Simulation summary

compound  symmetry  system  method  remark  result
gaseous GeHMe2  -  name: hydridodimethylgermanium  binary-encounter-Bethe (BEB) theory on Hartree-Fock orbitals with an ωB97M-V threshold  not checked against measurements  maximum total EI cross section 10.1 Å²; electron energy at the peak of the ionisation cross section 65 eV
HfAu3  Pmmn  r2SCAN structure, axes a < c < b  LAK  -  G/A (ballistic) across (111) 0.516 ×10¹⁵ S/m²
RuSi  Pm-3m  V_Si–F complex, F adjacent to 8 Ru and 6 Si, including the cost of creating the vacancy, HF as F source with H2 as by-product, elemental reservoir for the removed Si  r²SCAN+rVV10 on rescaled r²SCAN geometries  not checked against measurements  E_sol (no ZPE) 2.65 eV; impurity solution energy after r2SCAN zero-point correction 2.58 eV
underdense amorphous InGaZnO4 of density 5.24 g/cm³  -  Zn atom (neighbours O at 1.84, 1.90 and 1.96 Å; nearest metal In at 2.83 Å; 2.94 Å from the defect) at an O vacancy (charge +2; the missing O was bonded to 1 In, 1 Ga and 1 Zn; nearest metals In at 2.6 Å, Zn at 2.9 Å and Zn at 3.4 Å)  HSE06 ΔSCF on r²SCAN geometries  not checked against measurements; a learned potential made the glass; includes a lasting rearrangement of the glass; without the cell's charged background, about 0.2 eV higher per unit of positive charge  Zn 2p binding energy relative to the average for zinc in the defect-free film 0.87 eV
CH3CC/Ru(10-15)  -  -  optB88-vdW//rev-vdW-DF2  the same calculation in rev-vdW-DF2 missed its lab check  formation energy relative to CH4(g) and H2(g) 1.79 eV
near-interface As dangling-bond trap with Al, Ga and In back bonds (one of each) for Al2O3 on As-terminated In0.5Ga0.5As(001)  -  1.1 Å into the In0.5Ga0.5As from its upper (001) interface with Al2O3, arsenic-terminated (interface 1)  HISS  one site in one model; the same calculation in HSE06 failed its lab check on Si and SiC  thermodynamic charge-state transition energy (+1/0) from the valence band top of In0.5Ga0.5As 0.68 eV; thermodynamic charge-state transition energy (0/-1) from the valence band top of In0.5Ga0.5As 0.77 eV
dimerized Ge(100)-(2×1) with one terminal Ge-H bond per dimer atom  -  etch step (*Ge)2(*GeH)GeH + NH3(g) → (*Ge)2GeH(NH2) + *GeH2 (NH3 breaking the Ge-Ge dimer bond), supercell cross-section 1.28 nm²  r²SCAN+rVV10  not checked against measurements  E_ads of the reactant (negative if bound) -0.23 eV; reaction energy from separated reactants to product 0.34 eV; ΔE_rxn (separated reactants → product, best site found) 0.28 eV
graphite (C)  P6_3/mmc  -  rev-vdW-DF2  -  minimum C-C distance 1.423 Å